1. uncovered Mo(110) surface, reaction HfCl4 → HfCl3* + Cl* (dissociative adsorption), 1.12 nm² cell: r²SCAN+rVV10 Hf-Cl distance at the transition state (a bond that the reaction breaks) 3.18 Å, lower bound on the transition state's imaginary frequency 20 cm-1
2. bare TiN(100), reaction HfCl3* → HfCl2* + Cl* (further dissociation; following HfCl4 → HfCl3* + Cl*; the grafted Hf is bonded to one N of the surface), 1.16 nm² cell: r²SCAN+rVV10 Hf-Cl distance at the transition state (a bond that the reaction breaks) 3.53 Å, lower bound on the transition state's imaginary frequency 76 cm-1